AM05 predicts that orthorhombic CSi2O6 in C222 has a calculated smallest direct gap of 5.981 eV.